DFT results

beta-SiC was studied in the study of doping limits (r2SCAN, against HSE06's band edges), where its n-type Fermi-level limit below EC equals -2.34 eV and its p-type Fermi-level pinning energy above the valence-band maximum equals -0.60 eV.
CuSr2Li3Si2O8 in P2_12_12 was studied in the study of doping limits (r2SCAN, against HSE06's band edges), where its n-type Fermi-level limit below EC equals 3.32 eV.
Within the study of doping limits (r2SCAN, against HSE06's band edges), ordered In1.5Ga0.5O3 in Pnma is found to have an n-type Fermi-level limit below EC of -2.05 eV.
GeSb2Te4 in R3m was studied in the study of doping limits (r2SCAN+rVV10, against HSE06's band edges), where its n-type Fermi-level limit below EC equals 0.62 eV, its p-type Fermi-level pinning energy above the valence-band maximum equals -0.13 eV and its doping limit (lesser of n-type and p-type) equals -0.13 eV.